| compound | space group | method | result |
|---|---|---|---|
| CuRhF5 | C2/c | r2SCAN+rVV10 shifted to the HSE06 gap | direct-transition absorption onset at α = 1 × 10⁴ cm⁻¹ 3.45 eV; theoretical E<sub>onset</sub> − E<sub>g</sub> 0.10 eV; direct-transition absorption onset at α = 10 × 10⁴ cm⁻¹ 3.83 eV; α<sub>dir</sub>(589 nm) 0.00 per μm; limiting efficiency of a 0.5-micrometre-thick solar cell based on the direct absorption spectrum 1.5 % |
| TaMnZn | #166 | r2SCAN meta-GGA | mean Bader basin volume V<sub>Bader</sub> of Ta 16.9 Å^3; mean Bader basin volume V<sub>Bader</sub> of Mn 12.9 Å^3; mean Bader basin volume V<sub>Bader</sub> of Zn 13.6 Å^3 |
| La6GaSb2 | P-62m | r2SCAN+rVV10 | closest La–Ga contact distance 3.12 Å; closest La–Sb contact distance 3.33 Å |
| Nd3Ag4Sn4 | Immm | r2SCAN meta-GGA | Drude plasma frequency 2.90 eV; root-mean-square Fermi velocity 6.29 ×10⁵ m/s; product of resistivity and mean free path 38.9 ×10⁻¹⁶ Ω m²; smallest intraband plasma frequency 2.15 eV; largest intraband plasma frequency 3.59 eV; product of resistivity and electron mean free path along the most favourable axis 27.4 ×10⁻¹⁶ Ω m² |
| BaSbBr | #11 | r2SCAN+rVV10 | mean atomic volume 33.8 Å3/atom |
| NaAgC<sub>5</sub>O<sub>5</sub>·2H<sub>2</sub>O | #57 | r2SCAN+rVV10 | Ag 4d orbital occupancy per atom 9.9; band center ε_4d − E<sub>VBM</sub> of occupied Ag states -1.81 eV; H 1s orbital occupancy per atom 0.4; band center ε_1s − E<sub>VBM</sub> of occupied H states -7.53 eV; C 2p orbital occupancy per atom 2.2; band center ε_2p − E<sub>VBM</sub> of occupied C states -6.51 eV |
| LaPtGeSi | #63 | r2SCAN meta-GGA | ΔE<sub>f</sub> -1.11 eV/atom |
| TlGdSe<sub>2</sub> | #166 | r2SCAN+rVV10 | mean atomic volume 29.1 Å3/atom |
| BaLa<sub>2</sub>Cr<sub>2</sub>O<sub>7</sub> | #139 | r2SCAN+U | zz component of the Ba electric-field-gradient tensor in its principal axis system 8.25 ×10²¹ V/m²; asymmetry parameter η of the Ba EFG tensor 0.00; absolute value of the nuclear quadrupole coupling constant of barium 47.1 MHz; highest nuclear quadrupole resonance frequency of barium 23.5 MHz; zz component of the La electric-field-gradient tensor in its principal axis system -13.3 ×10²¹ V/m²; asymmetry parameter η of the La EFG tensor 0.00 |
| TaNb<sub>2</sub>Ir | #131 | r2SCAN meta-GGA | Re(ε) at 633 nm -2.0; ε<sub>2</sub> at 633 nm 38 |
| YScIr | #189 | r2SCAN meta-GGA | mean atomic volume 21.8 Å3/atom |
| CaYNi<sub>2</sub> | #160 | r2SCAN+rVV10 | mean net atomic charge of Ca from Bader analysis 1.24 e; mean net atomic charge of Y from Bader analysis 0.90 e; mean net atomic charge of Ni from Bader analysis -1.07 e |